r2SCAN+U predicts that KLa2FeO4 (P-3m1) has a formation enthalpy of -2.73 eV atom⁻¹.
r2SCAN+rVV10 gives V3O2F4 (Pbcn) a formation enthalpy of -3.01 eV atom⁻¹.
In the lab, ErCl3 (C2/m) shows a formation enthalpy of -998.7 kJ/mol (298 K). DFT (r2SCAN) gives ErCl3 (R-3c) a formation enthalpy of -2.60 eV atom⁻¹.
Experiment gives LiIO3 (P63) a formation enthalpy of -503 kJ/mol, or -1.04 eV/atom (298 K). DFT (r2SCAN) predicts that LiIO3 (Pna21) has a formation enthalpy of -1.00 eV atom⁻¹.